Simulation summary

the reaction CHC* → CH* + C* on Ru(0001) precovered with 3.9 CO per nm², 1.02 nm² cell
functional: rev-vdW-DF2
stretched C–C distance of the dissociating bond in the transition state: 2.10 Å
imaginary frequency of the transition state (magnitude, rigid slab): 278 cm⁻¹
net Bader charge of the adsorbate at the transition state: -0.86 e
ZPE correction to the forward barrier: -0.05 eV

(101)-oriented alpha-cristobalite SiO$_2$ with 4.9 Q3 Si-OH surface sites per nm², band of the antisymmetric C-H stretch of CH3 bonded to O (2 modes per cell) at the reacting site after the step O-H* + Hf(MeCp)2Me(OMe) → O-Hf(MeCp)2(OMe)* + CH4, 1.6 nm² cell
functional: rev-vdW-DF2
remark: the product may have lower forms
mean length of the bonds involved in the stretch: 1.104 Å

a-HfO$_2$ (6.7 OH/nm²) after dissociative adsorption of MoCl$_5$ into MoCl$_4$* and Cl*, reaction MoCl4* + H2 → MoHCl3* + HCl, 1.19 nm² cell, gas at 10 Pa
functional: transition-state theory on ωB97M-V//r2SCAN+rVV10
remark: not checked against measurements; one patch of a glass that a learned potential made
E$_a$(from adsorbed state, 250 °C) in the Arrhenius rate law: 1.29 eV
log10[k(250 °C)/s⁻¹] for the adsorbed precursor state reacting: -1.8
log10 of the rate constant of the reverse reaction in s⁻¹ at 250 °C: 9.0
E$_A$ (Arrhenius) for volatile product desorption at 250 °C: 0.29 eV
log10 of the first-order rate constant for desorption of the gaseous product in s⁻¹ at 250 °C: 12.3
log10 of the probability of reaction per gas-surface collision at 250 °C: -15.1

dipolar dissociation (DD) channel e⁻ + MgI(OH) → [OH]⁻ + [MgI]⁺ + e⁻ (gas phase)
functional: PBE0-D3(BJ)//ωB97X-D3(BJ)
remark: not checked against measurements
thermochemical threshold at 0 K: 10.28 eV

OH-terminated m-ZrO$_2$(-111) (4.5 bridging OH nm⁻²), O atom (in C3H5O2; bonded to C; accepting 2 H bonds from O) of reacted EtCOOH (split into C3H5O2 (on Zr) and H (on O)), coverage 0.75 per nm²
functional: HSE06 ΔSCF on r2SCAN+rVV10 geometries
remark: its lab check passed, but had no case like this; other products may be lower
O 1s core-level binding energy (CLBE, from the surface's pre-adsorption vacuum level, aligned to one measured peak): 536.27 eV
O 1s binding energy shift relative to the substrate peak: 1.64 eV

clean Mo(110) surface, reaction [C4H9S]* + Mo(cht)(CO)3 → [C4H9S]Mo(cht)(CO)2* + CO (Mo(cht)(CO)3 = tricarbonyl(cycloheptatriene)molybdenum) at a full inhibitor layer of butanethiol (bound by BuSH → C4H9S* + ½ H2; 5.9 per nm²), less one molecule per cell,, 1.54 nm² cell, gas at 10 Pa
functional: transition-state theory on optB88-vdW//r2SCAN+rVV10
remark: not checked against measurements; a structure isn't fully relaxed; from a constrained structure, not a true saddle; with estimated vibrations
log10[k(250 °C)/s⁻¹] for the adsorbed precursor state reacting: -37.4

the gas-phase dissociative ionization e⁻ + Pd(O2CH) → Pd + O2CH⁺ (rearranged) + 2 e⁻
functional: B2GP-PLYP-D3(BJ)//ωB97X-D3(BJ)
remark: not checked against measurements
thermochemical threshold at 0 K: 10.39 eV

a free-standing (110) film of 8 cation layers cut from polar orthorhombic (Pca21) Hf0.5Zr0.5O2, polar axis c, Hf and Zr in alternate planes, with 2 × (O replaced by 2 F) on each face per 37 Å² cell
functional: r2SCAN+rVV10
remark: not checked against measurements
average bond length of 3-fold coordinated surface O: 2.08 Å
mean Bader charge of 3-coordinate oxygen at the surface: -1.31 e

CoSi$_2$ (Fm-3m), freestanding 1.23 nm thick membrane with (111) surface orientation, made, 12 atomic layers, both faces Si-terminated and cut 0.77 Å above the next Co layer, with 8.2 N atoms/nm² adsorbed in an ordered layer on the top face, 300 K, current along [10-1], by projection on atomic spheres
functional: r²SCAN
remark: the adsorbed layer is unstable against desorbing as molecules
fraction of the ballistic conductance carried by the adsorbed N atoms: 4.8 %
fraction of the ballistic conductance carried by layer 1 from the top (Si): 2.7 %
fraction of the ballistic conductance carried by layer 2 from the top (Co): 14.4 %
fraction of the ballistic conductance carried by layer 3 from the top (Si): 2.2 %
fraction of the ballistic conductance carried by layer 4 from the top (Si): 2.0 %
fraction of the ballistic conductance carried by layer 5 from the top (Co): 16.3 %

Cl abstraction from SiClN(C(CH$_3$)(NCH$_3$))(CH$_3$)* by the Si-terminated NiSi$_2$(111) surface to give SiN(C(CH$_3$)(NCH$_3$))(CH$_3$)* and Cl*
functional: harmonic transition-state theory on optB88-vdW//rev-vdW-DF2
remark: the same calculation in rev-vdW-DF2 missed its lab check on barriers
log₁₀ of the forward rate constant k$_f$ (s⁻¹) at 200 °C: 6.0
log₁₀ of the forward rate constant k$_f$ (s⁻¹) at 300 °C: 7.1
log₁₀ of the forward rate constant k$_f$ (s⁻¹) at 400 °C: 7.8
log10(k$_{rev}$/s⁻¹) at 300 °C, per site at unit coverages: 6.6

amorphous In-Ga oxide (In:Ga = 1:1), O atom (neighbours Ga at 1.92 Å (which has 4 O), In at 2.12 Å (5 O), In at 2.15 Å (5 O); 2.53 Å from the defect) at an O vacancy (charge 0; the missing O was bonded to 3 Ga; nearest metals Ga at 1.5 Å, Ga at 1.7 Å, Ga at 2.5 Å, In at 3.0 Å and Ga at 3.3 Å), 1 eV broadening, energy scale calibrated to ZnO's measured peak
functional: r2SCAN with a full core hole
remark: such values missed their lab check; a learned potential made the glass
oxygen K-edge photoabsorption onset (defined by σ reaching 0.25 Mb): 530.97 eV
O K-edge XAS centroid (528–548 eV): 538.41 eV
1st peak energy in O K-XANES (of 4 peaks): 533.2 eV
O K-edge photoabsorption peak location (no. 2 of 4): 535.9 eV
energy of the 3rd of 4 peaks in the O K-edge XAS spectrum: 538.2 eV
E$_{peak}$ (O K-edge XAS, peak 4 of 4): 542.9 eV

otherwise Cl-covered Si(001)-2×1, reaction Ge2H6(g) → Ge2H5* + H* (dissociative adsorption) at the two atoms of one dimer (bare Si and bare Si), 2.36 nm² cell
functional: transition-state theory on r2SCAN+rVV10
remark: this method missed its lab check on barriers
lg(r/s⁻¹) per vacant site for reaction from the gas phase at 600 °C and 1 Torr: 4.3
lg(r/s⁻¹) per vacant site for reaction from the gas phase at 800 °C and 1 Torr: 3.9
lg(r/s⁻¹) per vacant site for reaction from the gas phase at 1000 °C and 1 Torr: 3.6
log10 k for the surface reaction of the adsorbed reactant (k in s⁻¹, 400 °C): 10.7
log10 k for the surface reaction of the adsorbed reactant (k in s⁻¹, 600 °C): 11.2
log10 k for the surface reaction of the adsorbed reactant (k in s⁻¹, 800 °C): 11.5

Cu(CH$_3$)/Cu(111)
functional: RPBE//rev-vdW-DF2
remark: the same calculation in rev-vdW-DF2 missed its lab check
formation energy w.r.t. Cu(s) + CH$_4$(g) + H$_2$(g): 1.57 eV

interstitial O at the asymmetric 52.2° grain boundary (3 -4 0)/(2 -11 10) (Σ75) in CsCl-type RuAl, site ranked 3 of 127 from the most stable by a learned potential, 0.75 solute atoms per nm²
functional: r²SCAN
minimum O-Al internuclear distance: 1.81 Å
Bader charge on the oxygen solute: -1.59 e
O solute Voronoi volume: 10.8 Å³

Mg-Ta co-doped h-BN-like AlN (25% Mg, 12.5% Ta of cation sites), constrained to be planar, clamped to the wurtzite phase's (0001) plane at +2% biaxial strain, one quasi-random Al30Mg12Ta6N48 cell
functional: r2SCAN+rVV10
remark: not checked against measurements
unit-cell parameter a: 3.282 Å
lattice constant c: 4.371 Å

Rh (Fm-3m), in compression along [111], other stresses relaxed
functional: RPBE
remark: not checked against measurements; in r2SCAN an instability sets in before the peak
first-peak true compressive stress of the perfect crystal: 68.2 GPa
compressive engineering strain at peak stress: 15 %

gas-phase dissociative ionization e⁻ + V(NEtMe) → V + NEtMe⁺ (rearranged) + 2 e⁻
functional: ωB97M-V//ωB97X-D3(BJ)
remark: not checked against measurements; a ground state's spin is unsure
thermochemical threshold at 0 K: 7.94 eV

α-Al$_2$O$_3$, Na at the Al position, with the pure elements as reservoirs
functional: r2SCAN with HSE06 band edges
remark: not checked against measurements
E$_{form}$ (E$_F$ at midgap): 4.64 eV
q minimizing the formation energy E$_f$(q) at E$_F$ = E$_g$/2 above the VBM: -2 e

F⁻ + MoF⁺ ion-pair channel of gas-phase MoF$_2$ under electron impact
functional: B2GP-PLYP-D3(BJ)//ωB97X-D3(BJ)
remark: not checked against measurements
thermochemical threshold at 0 K: 9.82 eV

Ti3 cluster adsorbed on monolayer WSe$_2$, unreacted with the surface
functional: PBEsol
remark: the same calculation in r2SCAN+rVV10 missed its lab check; rests on an intact structure that is metastable against reacting with the surface
energy of the heaped or upright form less the flat-lying form: 2.52 eV

aqueous cleavage of the In-O bond of In(OH)2(H2O)-OIn(OH)2(H2O) (a cluster model of In2O3) by oxalic acid, 3 further explicit waters, etchant at 1 mol/L, a path on which the metal first binds the new group
functional: B3LYP-D4/C-PCM
remark: this method missed its lab check; rough, as its top isn't a saddle; the metal has fewer neighbors than in many solids, so may react far more easily than its film; the metal may hold too few waters; ωB97M-V's barriers on metals are below measured ones; forms with a further bridge, which can be much lower, were left out
Gibbs energy change at 25 °C on going from the structure at the foot of the ωB97M-V barrier to the one at its top: 56.7 kJ mol⁻¹

amorphous InGaZnO4 (cooled at 3 K/ps), O atom (neighbours Zn at 1.92 Å (which has 4 O), Zn at 1.94 Å (4 O), Zn at 2.12 Å (4 O), In at 2.12 Å (5 O)), defect-free, quenched sample 4, 1 eV broadening, energy scale calibrated to ZnO's measured peak
functional: r2SCAN with half a core hole
remark: not checked against measurements; a learned potential made the glass
σ$_{abs}$ at the only O K-edge peak: 1.28 Mb

aqueous cleavage of the Si-N bond of SiCl(OH)2-NHSiH3 (a cluster model of nitride with leftover Cl) by water (helped by H3PO4), 3 further explicit waters, etchant at 1 mol/L, associative path
functional: PBE0-D3(BJ)/SMD//B3LYP-D4
remark: this method missed its lab check; the change with temperature is unreliable; ωB97M-V's Si-N barriers are far below those from measured etch rates
decadic logarithm of the Eyring–Polanyi rate per bond in s⁻¹ at 80 °C with etchant at 1 mol dm⁻³: 4.4
decadic logarithm of the Eyring–Polanyi rate per bond in s⁻¹ at 160 °C with etchant at 1 mol dm⁻³: 4.0

SiCl$_4$ adsorbed at the bare (110) facet of GaSb, coverage 0.63 per nm², intact
functional: HSE06-D3//r2SCAN+rVV10
remark: the same calculation in r2SCAN+rVV10 missed its lab check
E$_{slab}$+ads − E$_{slab}$ − E$_{ads}$,free: -0.65 eV

Al$_{0.67}$Sc$_{0.33}$N:La (16.7 cat%), layered hexagonal structure with the layers fixed flat, clamped to the wurtzite phase's (0001) plane at -3% biaxial strain, one quasi-random Al24Sc16La8N48 cell
functional: HSE06 on r2SCAN+rVV10 geometries
remark: not checked against measurements
total energy difference with respect to the wurtzite-phase film: 372.3 meV per formula unit

O vacancy with one H inside, in amorphous InGaO (cation ratio In:Ga = 3:1), mean over sites
functional: HISS
remark: a learned potential made the glass; not checked against measurements; leaves out sites that trap nothing, so probably too deep for the whole film; some of its traps are shallow in r2SCAN, and may ionise in a larger cell
(+1/-1) thermodynamic transition level below the conduction band edge: -0.65 eV
E$_C$ − ε(+1/-1) after any downhill hop in each charge state: -0.84 eV

Si/Ti-terminated C54-TiSi$_2$(131) with one Ti atom at 0.6 Å depth replaced by Ru, axes a < b < c
functional: rev-vdW-DF2
remark: this method missed its lab check on pure metals
reaction energy ΔE for host + Ru(s) → Ru-substituted host + Ti(s): -0.20 eV
impurity segregation energy, E(this site) − E(same site type 4.6 Å deep): -0.57 eV

beta-Si3N4 (P63/m), P on Si's site next to interstitial H, charge -2, atom: Si with 4 N at 1.74 to 1.81 Å and 1 P at 2.23 Å, 2.2 Å from the defect
functional: PBEsol ΔSCF on r2SCAN geometries
remark: such values missed their lab check; the frozen core may make Si's shifts 10 to 20% too large
Si 2p core-level binding energy shift from the defect-free crystal: -1.73 eV

W(CH$_2$)(CH$_3$)/W(110)
functional: RPBE//rev-vdW-DF2
remark: the same calculation in rev-vdW-DF2 missed its lab check
formation energy w.r.t. W(s) + CH$_4$(g) + H$_2$(g): 2.25 eV

a-In–Ga–Zn–O with cation ratio In:Ga:Zn = 3:1:2, Zn atom (bonded to 5 O; to 4 O without the defect; 2.76 Å from the defect) at an O vacancy (charge +2; the missing O was bonded to 3 In and 1 Zn; nearest metals In at 2.4 Å, In at 2.5 Å, In at 2.6 Å, Zn at 2.8 Å and In at 3.5 Å)
functional: r²SCAN
remark: such values missed their lab check; a learned potential made the glass
⁶⁷Zn quadrupole coupling constant (C_Q): -21.6 MHz
quadrupolar asymmetry: 0.50

amorphous Ga-Zn mixed oxide with a molar Ga-to-Zn ratio of 1:1, Ga atom (neighbours O at 1.86, 1.90 and 1.92 Å; nearest metal Zn at 2.92 Å; 1.91 Å from the defect) with the most spin in its sphere at an O vacancy (charge +1; the missing O was bonded to 1 Ga and 3 Zn; nearest metals Ga at 1.9 Å, Zn at 2.5 Å, Zn at 2.6 Å, Zn at 2.7 Å and Ga at 3.6 Å)
functional: r²SCAN
remark: not checked against measurements; a learned potential made the glass; this method's Ga and In couplings were 30 to 70% too small in two measured radicals; the isotropic part lacks core polarization; this form is never the stable one in HSE06
⁶⁹Ga Fermi-contact hyperfine constant: 3202 MHz
⁶⁹Ga principal hyperfine coupling (smallest in magnitude): 3126 MHz
⁶⁹Ga hyperfine tensor eigenvalue of second-largest magnitude: 3128 MHz
largest-magnitude principal value of the ⁶⁹Ga hyperfine tensor: 3351 MHz

free pair of neutral cesium and mercury atoms, lowest electronic state found, classical scattering by the repulsive part of the potential, by centre-of-mass energy
functional: scalar-relativistic r2SCAN
remark: not checked against measurements
cross section for momentum transfer at an energy of 100 eV: 6.14 Å²
cross section for momentum transfer at an energy of 300 eV: 3.99 Å²
cross section for momentum transfer at an energy of 1000 eV: 2.34 Å²
cross section for momentum transfer at an energy of 3000 eV: 1.30 Å²